Simulation summary

With DD-r2SCAN, we obtain for a vacancy of O next to interstitial H in monoclinic HfO2 [P21/c] (on the O site with 3 Hf neighbours at a mean 2.08 Å, net spin 1 μB at charge 0 and 0 μB at charge -1, in a metastable form at charge -1) (remark: one charge is never the lowest (negative U); one vibration describes it poorly; such barriers missed their lab check, and real ones can be far lower) a classical capture barrier from the configuration-coordinate curves (electron capture at charge 0) of 0.02 eV and a Marcus capture barrier (electron capture at charge 0) of 0.05 eV.
Calculations on the band of the Si-O stretch of O bonded to Hf and Si (mixed with the Hf-O stretch of O bonded to Hf and Si; motion of the slab's own bonds; one mode per cell) at the reacting site after the step O-HfCl3* + HCOOH → O-HfCl2(O2CH)* + HCl (earlier: HfCl4 binds at O-H and loses Cl as HCl) on Q³ α-cristobalite SiO₂(101) surface (4.9 SiOH nm⁻²) (A_cell = 1.6 nm²) with rev-vdW-DF2 (remark: not checked against measurements; the product may have lower forms) yield an infrared intensity (per cell, field normal to the surface) of 350 km/mol.